CO on anatase TiO2(101) fluorinated to 5.2 nm⁻² terminal F plus 5.2 nm⁻² bridging F, associative (non-dissociative) adsorption at 0.86 nm⁻² by r²SCAN+rVV10 => shortest nonbonded C···Ti distance between adsorbate C and surface Ti 3.88 Å, largest change in d(C–O) from the free to the adsorbed molecule -0.001 Å